Computed values

Task: estimate the PBE result for ordered Hf$_{0.5}$Zr$_{0.5}$O$_2$ (P2$_1$/c, No. 14).
Answer: average volume per atom 13 Å3/atom